Calculated properties

Compound, Symmetry, Functional, Remark, Heat of formation [eV atom⁻¹]
Ba2CaH6, Fm-3m, r²SCAN, -, -0.46
HfAu4Al, Cmmm, HSE, -, -0.50
Nb3SeS8, No. 12, HSE06+D3(BJ), -, -0.80
AlIn3Ga2As2P4, No. 5, HSE, -, -0.43
ZrTi2AgIn2, No. 139, r²SCAN, -, -0.18
BaGa4Si3, P4/mmm, PET-OMat-S (machine-learned potential), -, -0.10
Au2InPdSb2, R3m, OFR2, -, -0.07
ordered CdSe0.75Te0.25, No. 6, GGA-PBEsol, -, -0.51
AgSb, No. 38, PBEsol+D3(BJ), doubtful: it includes the strain energy of another functional's geometry, 0.22
LiBiTi2O6, No. 25, HSE, -, -2.54
ordered Cs0.5Rb0.5VAs2, No. 216, LDA, doubtful: it includes the strain energy of another functional's geometry, -0.17
Zr2Ta3Al, No. 65, HSE, -, 0.00
RbY2InS4, No. 187, PBEsol+SOC, -, -1.68
YGe2NbO8, I-4m2, r²SCAN, -, -2.53
ordered Hf0.5Zr1.5Ga, No. 42, r²SCAN, -, -0.52
ordered Pb2Si0.5Ge2.5, No. 8, r2SCAN+SOC, -, 0.21